DFT results

r²SCAN run on YbTiGe [P4/nmm, no. 129] finished: calculated band gap = 0.00 eV